Task: estimate the r2SCAN result for Nb on Ge's site in diamond-cubic Ge (Fd-3m) (remark: the spin is unsure).
Answer: Nb site-projected magnetic moment inside the PAW augmentation sphere, defect charge 0 0.70 Bohr magnetons and Nb site-projected magnetic moment inside the PAW augmentation sphere, defect charge -1 1.24 Bohr magnetons

Task: estimate the harmonic transition-state theory on rev-vdW-DF2 result for the reaction CH2CHNCH2* → CH2CHNCH* + H* on Al-terminated NiAl(100) (remark: this method missed its lab check on barriers).
Answer: decadic logarithm of the forward rate coefficient in s⁻¹ at 200 °C 4.2, decadic logarithm of the forward rate coefficient in s⁻¹ at 300 °C 5.7, decadic logarithm of the forward rate coefficient in s⁻¹ at 400 °C 6.9, log10(k$_{rev}$/s⁻¹) at 300 °C, per site at unit coverages 7.5 and log10 of the reactive sticking coefficient at 300 °C 0.0